First-principles data

yttrium nickel borocarbide (I4/mmm, tetragonal), [001] axis strained uniaxially by -2% / DFT-PBEsol / mean atomic volume 10.5 Å^3/atom
RbCuMnS2 (I-4m2), -0.5% biaxial strain in the (100) plane / SevenNet-l3i5 (machine-learned potential) / mean atomic volume 22.0 Å^3/atom